When the Er_Si defect in β-Si3N4 (P63/m, No. 176) (charge state -1, free-carrier scattering neglected, defect concentration 1 × 10²⁰ cm⁻³, directionally averaged) is calculated with PBEsol (partly with r²SCAN force constants) + T-matrix and Boltzmann transport (remark: the same calculation in r2SCAN missed its lab check on dopants that give free carriers; the defect's scattering is probably a little low; this method makes the pure crystal's conductivity far too high), the increase in inverse thermal conductivity at 300 K is 18 m K/kW.